Sc₂InN₃ (P3̄m1) by SCAN -> volume 11.7 Å³ per atom
Cs2Ge2Br3I3 (Cm), -3.6% biaxial strain in the (001) plane, other dimensions held by PET-OMat-S (machine-learned potential) -> energy relative to the unstrained cell 9.362 meV/atom, mean in-plane stress, positive in tension -1.078 GPa
ordered Sn₀.₅Ge₀.₅S (P4/mmm) by PBEsol+SOC (remark: doubtful: it includes the strain energy of another functional's geometry) -> formation energy -0.30 eV per atom
B3P2As (I-4m2), +1% uniaxial strain along [100], other dimensions held by HSE06@PBE -> theoretical band gap 1.76 eV